DFT results

Crystal & Space group & System & experiment & Method & Remark & Theoretical E$_{gap}$ [eV] \\
\hline
SnCd$_2$SiP$_4$ & I$\bar{4}$ & -1.2% (110) biaxial strain & - & DFT (PBEsol) & - & 1.23 \\
tellurium(IV) oxide (TeO$_2$) & C2 & pressure: 4.5 GPa & TeO2 (α, P41212) at ambient pressure: optical gap 3.75 eV & DFT-LDA & - & 2.49 \\
zirconium diantimonide (ZrSb$_2$) & I4/mcm & - & - & DFT (PBEsol) & - & 0.00 \\
In$_3$P$_2$Sb & I$\bar{4}$m2 & - & - & HSE06 hybrid DFT & - & 0.63 \\
C40 chromium disilicide & - & -0.5% (0001) biaxial strain & unstrained CrSi2 (P6222): band gap 0.3 eV (300 K) & WC & - & 0.36 \\
BaHfS3 & C2/m & - & - & WC & - & 0.42 \\
ZrTiNi & P4/nmm & on the lattice of ZrTiPd & - & HSE06 hybrid DFT & - & 0.00 \\
lead zinc telluride (Pb$_3$Zn$_2$Te$_5$) & I$\bar{4}$m2 & lattice parameters set to Hg$_3$Zn$_2$Te$_5$ values & - & PBE0 & doubtful & 1.02 \\